Crystal	Space group	System	Method	Remark	Result
α-Al2O3	-	C_O, q = -2, defect density 1×10²⁰ cm⁻³, without phonon-carrier scattering	HSE06 (partly with r2SCAN force constants) + T-matrix and Boltzmann transport	the same calculation in r2SCAN missed its lab check on dopants that give free carriers; the defect's scattering is probably a little low; the change in the bonds probably reaches beyond the atoms calculated	mean phonon-defect scattering rate τ⁻¹ at 2 THz from the force-constant perturbation V_K alone 0.46 ns⁻¹; mean phonon-defect scattering rate τ⁻¹ at 3 THz from the force-constant perturbation V_K alone 2.4 ns⁻¹; mean phonon-defect scattering rate τ⁻¹ at 4 THz from the force-constant perturbation V_K alone 8.5 ns⁻¹; mean phonon-defect scattering rate τ⁻¹ at 6 THz from the force-constant perturbation V_K alone 130 ns⁻¹; mean phonon-defect scattering rate τ⁻¹ at 8 THz from the force-constant perturbation V_K alone 150 ns⁻¹; mean phonon-defect scattering rate τ⁻¹ at 12 THz from the force-constant perturbation V_K alone 170 ns⁻¹
gaseous tris(tert-butyl)gallium (Ga(tBu)3)	-	Ga atom (bonded to 3 C), isolated molecule	r2SCAN ΔSCF on r2SCAN+rVV10 geometries	its lab check passed, but lacked some of these elements; its calibration, in a metal, may not carry over	Ga 2p3/2 ionization potential (IP, relative to vacuum, aligned to one experimental line) 1122.48 eV
an O vacancy with added N near the interface of amorphous Al2O3 on amorphous InGaZn4O7	-	0.2 Å into the amorphous Al2O3 from interface 1	r²SCAN	one site in one model; shallow levels aren't counted; a charge that is stable in HSE06 wasn't tried in r2SCAN	stable charge state at the a-InGaZn4O7 VBM 1 e; thermodynamically stable charge state for E_F at the a-InGaZn4O7 CBM -1 e
monoclinic ZrO2	P21/c	Si on Zr's site next to interstitial O, in its lowest form at each charge	DD-r2SCAN	not checked against measurements	relaxation volume in charge state 0 0.0 Å^3; biaxial strain coefficient of the formation energy, (001) plane, tensile strain positive, charge state q = 0 48 meV/%; slope of defect formation energy vs. axial tensile strain, uniaxial stress in the [100] direction, q = 0 -16 meV/%
amorphous mixed oxide of indium, gallium and zinc in the atomic proportions 1:2:1	-	Ga atom (bonded to 4 O; 3.85 Å from the defect) at an O vacancy (charge 0; the missing O was bonded to 3 In and 1 Ga; nearest metals In at 1.3 Å, Ga at 2.0 Å, In at 2.4 Å, In at 2.5 Å and Zn at 3.1 Å)	HSE06 on r2SCAN geometries	such values missed their lab check; a learned potential made the glass	C_Q (e²qQ/h) of ⁷¹Ga 13.6 MHz
SiO2 on Si0.5Ge0.5(001) strained to Si	-	Si atom (bonded to 1 H at 1.48 Å, 2 Si at 2.37 to 2.40 Å and 1 Ge at 2.39 Å; 0.8 Å into the Si0.5Ge0.5 from the interface) in a stack	r2SCAN ΔSCF on HSE06 geometries	atoms' shifts narrowly missed their lab check; one small model of the interface; the alloy is an ordered stand-in; the frozen core made Si's shifts 12% too large in test molecules	Si 2p binding energy shift relative to the average inside the Si0.5Ge0.5 layer 0.12 eV
reaction [Cu(H2O)6]²⁺ + C3H6NO3⁻ ⇌ [Cu(C3H6NO3)(H2O)4]⁺ + 2 H2O in aqueous solution	-	ligand, in any protonation state: L-serinate	r2SCAN-D4/SMD//B3LYP-D4 with 12 explicit outer waters	the same calculation in ωB97M-V/SMD missed its lab check; the method's mean absolute error on like measurements is 1.9 log units	binding constant expressed as log10 K at 25 °C 11.2
one Nb atom on defect-free freestanding single-layer 1T-SnS2	-	where the atom settles on the sheet	r2SCAN+rVV10	the spin state depends on the k-mesh	local magnetic moment on the Nb atom from Hirshfeld partitioning 1.44 μB; net spin moment 3 μB